Formula & Space group & Functional & Lowest zone-center optical phonon frequency (negative if imaginary) [1/cm] \\
\hline
tetragonal C1 Hf2 N2 Ti1 & I4mm & MACE-MPA-0 (machine-learned potential) & 118.5 \\